First-principles data

r2SCAN predicts that BN₂Ti₄ (space group Cmcm) has a Ti 3d PDOS per atom integrated over occupied states of 2.7, an occupied Ti 3d band center relative to the Fermi level of -2.55 eV, a B 2p PDOS per atom integrated over occupied states of 2.7, an occupied B 2p band center relative to the Fermi level of -2.43 eV, a N 2p PDOS per atom integrated over occupied states of 4.1 and an occupied N 2p band center relative to the Fermi level of -5.26 eV.
r2SCAN predicts that Heusler DyInPd₂ has a bare plasma frequency ωpl of 6.02 eV, a Fermi velocity vF (rms) of 7.38 ×10⁵ m/s and a ρλ of 10.3 ×10⁻¹⁶ Ω m².
r2SCAN gives Co₅Fe₆WY (space group Imm2) a mean atoms-in-molecules (AIM) charge on Y of 1.71 e, a mean atoms-in-molecules (AIM) charge on W of 0.22 e, a mean atoms-in-molecules (AIM) charge on Fe of -0.09 e and a mean atoms-in-molecules (AIM) charge on Co of -0.27 e.
r2SCAN gives Hf₂PdZn (space group P4/mmm) an atomic volume of 17.9 Å^3/atom.
r2SCAN gives Al₂BaIr (space group R3m) a spectral reflectance R(λ) at 450 nm of 48 %, a spectral reflectance R(λ) at 550 nm of 53 %, a spectral reflectance R(λ) at 633 nm of 60 % and a spectral reflectance R(λ) at 650 nm of 61 %.
r2SCAN+rVV10 gives NaLiB2N2H10 (space group P-1) a 44 component of the elastic stiffness tensor in Voigt notation of 12.9 GPa, a 55 component of the elastic stiffness tensor in Voigt notation of 12.6 GPa, a 66 component of the elastic stiffness tensor in Voigt notation of 2.6 GPa, a 14 component of the elastic stiffness tensor in Voigt notation of -2.4 GPa, a 15 component of the elastic stiffness tensor in Voigt notation of -0.3 GPa and a 16 component of the elastic stiffness tensor in Voigt notation of 3.3 GPa.
r2SCAN predicts that Co₄La₃Sn₄ (space group I4̄3m) has an atomic volume of 22.2 Å^3/atom.
r2SCAN gives CoMg₁₃ (space group C2/m) an electronic DOS at the Fermi energy of 0.36 per eV per atom.
r2SCAN gives Ag₄Ga₅Zn (space group C2/m) an imaginary part of the interband dielectric function at 0.5 eV of 119, an imaginary part of the interband dielectric function at 0.75 eV of 82, an imaginary part of the interband dielectric function at 1 eV of 57, an imaginary part of the interband dielectric function at 1.25 eV of 42, an imaginary part of the interband dielectric function at 1.5 eV of 33 and an imaginary part of the interband dielectric function at 2 eV of 19.
r2SCAN gives N₁₂P₆Pb₄S (space group I4̄3m) an energy above hull (E_hull) of 0.0 meV/atom, an atomisation energy per atom of 4.39 eV atom⁻¹, a density ρ of 5.78 g/cc and a heat of formation with spin-orbit effects included of -0.343 eV atom⁻¹.
r2SCAN gives Mg5In (space group P-62m) a bare plasma frequency ωpl of 7.09 eV, a Fermi velocity vF (rms) of 9.67 ×10⁵ m/s, a ρλ of 10.3 ×10⁻¹⁶ Ω m², a minimum plasma frequency of 6.78 eV, an ωp,max of 7.23 eV and a product of bulk resistivity and mean free path (ρ0λ) along the optimal axis of 10.2 ×10⁻¹⁶ Ω m².
r2SCAN + spin-orbit coupling gives titanium(IV) sulfate (space group R3) an energy separation of the spin-split valence bands of 2 meV and a conduction-band spin splitting of 0.00 meV.
r2SCAN predicts that Y2Al (space group Pnma) has an average Bader volume of Y of 20.4 Å³ and an average Bader volume of Al of 39.5 Å³.
r2SCAN+rVV10 gives C₁₀H₁₀N₄O₂ (space group P1̄) an energy above hull (E_hull) of 278 meV/atom, an atomisation energy per atom of 4.93 eV atom⁻¹ and a density ρ of 1.52 g/cc.
r2SCAN predicts that Y2Ir4AlGe3 (space group P-4m2) has an Y 4d PDOS per atom integrated over occupied states of 2.0, an occupied Y 4d band center relative to the Fermi level of -2.90 eV, an Ir 5d PDOS per atom integrated over occupied states of 8.1, an occupied Ir 5d band center relative to the Fermi level of -3.12 eV, an Al 3p PDOS per atom integrated over occupied states of 2.0 and an occupied Al 3p band center relative to the Fermi level of -4.02 eV.
r2SCAN+rVV10 predicts that C12H16N2O3 (space group P-1) has an electron effective mass in a direction tilted 7 degrees from the a axis of 1.1 m₀ and an effective electron mass at 17° to the b* axis of 5.1 m₀.
r2SCAN predicts that Ga₃Hf₃Pd₂Rh (space group P6̄) has an average Bader volume of Hf of 13.8 Å³, an average Bader volume of Rh of 21.4 Å³, an average Bader volume of Pd of 20.4 Å³ and an average Bader volume of Ga of 16.1 Å³.
r2SCAN gives B2 NiAl (space group Pm-3m) (remark: metallic, and in good metals electrons carry most of the heat) an electronic thermal conductivity κe at 300 K estimated using the Wiedemann-Franz law of 130 W m-1 K-1, a K/μ of 2.09, a longitudinal speed of sound of 6.93 km s⁻¹, a shear wave velocity of 3.74 km s⁻¹, a Debye velocity of 4.18 km s⁻¹, a ΘD of 547 K and a κ_min of 1.6 W m-1 K-1.
r2SCAN predicts that TiRh2Zn (space group P4/mmm) has a G of 83.6 GPa, a Young's modulus of elasticity of 221 GPa, a Poisson ratio (ν) of 0.32, a density ρ of 9.50 g/cc, a bulk modulus of 205 GPa and a universal anisotropy of 0.35.
r2SCAN gives C₂Sb₂Ti₃V (space group P3m1) a Vzz at the V nucleus of 0.57 ×10²¹ V/m², a V quadrupolar asymmetry parameter ηQ of 0.00, a V quadrupolar coupling constant CQ (absolute value) of 0.718 MHz and a frequency of the uppermost V NQR line of 0.154 MHz.
r2SCAN+rVV10 gives the 237Np Mössbauer spectrum of Cs3NaNp2Te6 (space group C2/m) a Np isomer shift relative to NpAl₂ of 4 mm/s.
r2SCAN+rVV10 gives CaNTe (space group P2₁/c) a G of 15.0 GPa, a Young's modulus of elasticity of 37.4 GPa, a Poisson ratio (ν) of 0.25, a density ρ of 3.40 g/cc, a bulk modulus of 22.1 GPa and a universal anisotropy of 2.5.
r2SCAN gives Ca₃NPt (space group Pnma) an average interband ε₂ between 800 and 2500 nm of 8.7.
r2SCAN+rVV10 predicts that C₄H₄Mo₂N₂O₆ (space group Pbca) has an electron effective mass along the a axis of 0.26 m₀ and an electron m* (∥ c) of 0.45 m₀.